Calculated properties

Formula; Space group; Functional; Result
Cs₂Tl₂Te₂Se; C2/m; r2SCAN+rVV10; "average Bader volume per Cs atom 41.7 Å^3; average Bader volume per Tl atom 32.1 Å^3; average Bader volume per Te atom 51.9 Å^3; average Bader volume per Se atom 39.4 Å^3"
CsCeTe₄; P4/nbm; r2SCAN+rVV10; mh* (ab plane) 1.4 m0